Ta7Si2N10 (P63/mmc, hexagonal) by r²SCAN -> density 11.88 g/cm³, energy above competing phases 51 meV/atom, cohesive energy 7.23 eV/atom, states at Fermi level 0.18 per eV per atom
HgGe2Bi2 (P-3m1, trigonal) by r2SCAN+rVV10 -> density 7.80 g/cm³, energy above competing phases 203 meV/atom, cohesive energy 2.59 eV/atom, states at Fermi level 0.17 per eV per atom